Computed values

PtNi3 [Cmmm] by r2SCAN => absolute local spin moment on Ni including SOC 0.86 μB, absolute local spin moment on Pt including SOC 0.33 μB, total spin magnetic moment with spin-orbit coupling 2.69 μB per formula unit
AuPr2P3 [Pnma] by HSE06 (remark: 4f levels left out) => theoretical bandgap energy 0.00 eV
C46H26Cl6 [P-1] by r2SCAN+rVV10 => effective mass of holes in the b direction 0.080 m₀
Ir3CoLa2Si4 [P-4m2], 193Ir Mössbauer resonance by r2SCAN => mean IS (vs. metallic Ir) 0.15 mm/s